{"formula": "clean Ru(0001)", "case": "reaction Ru(tmm)(CO)3 → Ru(tmm)(CO)2* + CO* (Ru(tmm)(CO)3 = tricarbonyl(trimethylenemethane)ruthenium) at a full inhibitor layer of HCOOH (bound by HCOOH → CHO2* + ½ H2; 7.6 per nm²), cell footprint 1.57 nm²", "xc": "r2SCAN+rVV10", "remark": "the inhibitors move aside, over an unknown barrier", "QTAIM charge of the reacting C atom at the transition state [e]": 1.23}